| Crystal | Symmetry | Case | Method | Density of states within about 0.4 eV of the Fermi level [states/eV per atom] |
|---|---|---|---|---|
| Sr$_{2}$RhPtN | P4/mmm | O$_{N}$ defect, x_O = 25% | revTPSS | 0.357 |
| Hf$_{4}$Mn | I4/m | neutral C$_{i}$ defect, supercell size: 25 atoms | DFT (PBEsol) | 0.951 |
| PtTa$_{2}$Se$_{6}$ | - | nanosheet | r²SCAN+D3(BJ)-ATM | 0.158 |
| V2S | P4/nmm | neutral S-on-V antisite (14-fold site), 24-atom cell | rVV10 | 0.820 |